Computed values

AM05 predicts that C38H40Cl6N6O2S2 in P-1 (P = 2 GPa) has a directional harmonic mean hole mass ⟨1/mh*⟩⁻¹ of 0.836 m0. HSE06+D3 gives Hf2SSe5Sn in P3m1 an electron effective mass of 0.43 m0. DFT-PBEsol predicts that Fe3NiPd2 in Imma (ε_biax = +1.6% in the (001) plane, all other strains zero) has an average nearest-neighbour interatomic distance of 2.552 angstrom, a min. Fe–1NN distance of 2.506 angstrom and a first-shell Fe bond distance (max.) of 2.762 angstrom. OFR2 gives Co3CuAl4 in P4/mmm (-1.2% uniaxial strain along [100]) a calculated band gap Eg of 0.00 eV. DFT-r2SCAN predicts that AlTa3 in Immm has a crystal density of 13.43 g/cm^3, an average nearest-neighbour interatomic distance of 2.816 angstrom, a length of lattice vector a of 3.570 angstrom, a b lattice parameter of 4.489 angstrom, a c-axis length of 8.796 angstrom and a first-shell ⟨d⟩ at the Ta site of 2.992 angstrom. revTPSS predicts that Cd3Hg2S4Se in I-4m2 (remark: doubtful: the gap is so narrow that the bands may be inverted) has a directional harmonic mean hole mass ⟨1/mh*⟩⁻¹ of 0.133 m0. DFT-r2SCAN gives AgCu6Ni in P2/m a calculated band gap Eg of 0.00 eV. DFT-HSE06 predicts that Al3As2CuS2 in P-4m2 has a calculated band gap Eg of 2.32 eV. PET-OMat-S (machine-learned potential) predicts that N2Y in Fm-3m (remark: doubtful: the cell is unstable against strain in DFT) has a C11 of 60.50 GPa, a C12 of 145.1 GPa and a C44 of 43.04 GPa. DFT-PBEsol gives copper aluminium disulphide in R3m a calculated lowest direct band-gap energy E_dir of 1.682 eV. Measurements on CuAlS2 (chalcopyrite, I-42d) find a band gap of 3.49 eV. TM gives SiSnTa3 in Cmmm (remark: doubtful: the cell isn't fully relaxed) a calculated band gap Eg of 0.00 eV. DFT-r2SCAN predicts that Co5MoRuW in C2 has a crystal density of 11.96 g/cm^3, an average nearest-neighbour interatomic distance of 2.497 angstrom, a length of lattice vector a of 9.676 angstrom, a b lattice parameter of 8.904 angstrom, a c-axis length of 6.572 angstrom and a lattice angle β of the conventional cell of 96.54 °. PET-OMat-S (machine-learned potential) predicts that Hg6PbSe8Zn in Pm has a bulk modulus K of 40 GPa. DFT-PBEsol predicts that Rh2Co in C2/m has a min. Rh–1NN distance of 2.545 angstrom and a first-shell Rh bond distance (max.) of 2.693 angstrom. DFT-HSE06 gives Pd5Ti3 in P4/mmm (ε_[100] = -1.2%, uniaxial) a N(E) within ~0.2 eV of EF of 0.468 states/eV per atom, an energy relative to the unstrained structure of 0.347 meV/atom and an applied uniaxial stress (σ > 0 for tension) of -0.519 GPa. r2SCAN+rVV10 gives Mn5Fe in Cm (-1.6% biaxial strain in the (100) plane) a N(E) within ~0.2 eV of EF of 1.156 states/eV per atom. DFT-PBEsol gives PbSnZnSe3 in I4mm (at 4 GPa) an atomic volume of 23.3 Å³ per atom. DFT-PBEsol gives Al5CoIr4 in P4/mmm a length of lattice vector a of 2.965 angstrom, a c-axis length of 14.75 angstrom, a crystal density of 12.33 g/cm^3 and an average nearest-neighbour interatomic distance of 2.547 angstrom. PBEsol+SOC predicts that Cu3Nb in Pm-3m (at the lattice parameters of NbRu3) (remark: doubtful) has a N(E) within ~0.2 eV of EF of 1.524 states/eV per atom and a maximum atom-resolved spin moment of 0.736 μB. SevenNet-0 (machine-learned potential) predicts that Mo6NiGa in Pm-3 has a formation enthalpy of -0.18 eV atom⁻¹. DFT-PBEsol predicts that InGa4P2As3 in Imm2 has a formation enthalpy of -0.30 eV atom⁻¹. DFT-r2SCAN gives CCo2MgRh in P4/mmm (+1.5% biaxial strain parallel to (001)) (remark: doubtful) an energy relative to the unstrained structure of 5.707 meV/atom and an average in-plane stress (tensile positive) of 5.365 GPa. GAM gives FeCdGa5 in Ama2 (remark: doubtful: it includes the strain energy of another functional's geometry) a formation enthalpy of -0.06 eV atom⁻¹. r2SCAN+D4+SOC predicts that Cl2F3ISi in Cmce (P = 0.5 GPa) has a calculated lowest direct band-gap energy E_dir of 2.729 eV. PET-OMAD-S (machine-learned potential) gives Au3La2Pd2 in C2/m an atomic volume of 21.1 Å³ per atom. DFT-r2SCAN gives Al4CoCuTi2 in R-3m (-1% biaxial strain parallel to (11-20)) an atomic volume of 13.9 Å³ per atom. DFT-PBEsol gives FeGeRh2 in I4/mmm (moments aligned in the same direction) a magnetization M of 0.92 μ_B/atom. When FeGeRh2 (phase not stated) is measured, the saturation moment per atom is 0.547 μB (77 K, in 3 kOe). DFT-r2SCAN gives Co4FePt8 in C2/m (P = 8 GPa) an atomic volume of 13.5 Å³ per atom. r2SCAN+rVV10 gives S10V4Zr in P-3m1 (-2% biaxial strain parallel to (0001)) a N(E) within ~0.4 eV of EF of 0.457 states/eV per atom, a spin polarization around the Fermi energy of 74.94 %, a maximum atom-resolved spin moment of 1.187 μB, an energy relative to the unstrained structure of 8.845 meV/atom and an average in-plane stress (tensile positive) of -3.706 GPa. DFT-HSE06 gives CsKI2O6 in Pm (+1.5% biaxial strain in the (001) plane) a calculated band gap Eg of 4.37 eV. vdW-DF2 predicts that N2NbTa in Imm2 (-2% biaxial strain parallel to (001)) has an atomic volume of 11.3 Å³ per atom. r2SCAN+D3(BJ)-ATM gives CdLa2Rh3 in R-3m an atomic volume of 20.0 Å³ per atom.